Crystal  Space group  System  Theory  Remark  Result
molybdenum gallium boride MoGaB4  Immm, orthorhombic  -  HSE06  -  formation energy per atom 0.1 eV/atom
As2SSe2  R-3m, rhombohedral  +3% isotropic strain within the (0001) plane  vdW-DF-cx  -  strain energy 14.22 meV/atom; average in-plane stress (tensile positive) 3.280 GPa
LaAgSn intermetallic  P6_3mc, hexagonal  -  PET-MAD-S 1.6 (machine-learned potential)  -  lowest zone-center optical phonon frequency (negative if imaginary) 66.79 cm⁻¹
Zr2Mg intermetallic  I4/mmm, tetragonal  -  r2SCAN  without LO-TO splitting  maximum zone-center phonon frequency (no LO-TO splitting) 218 cm⁻¹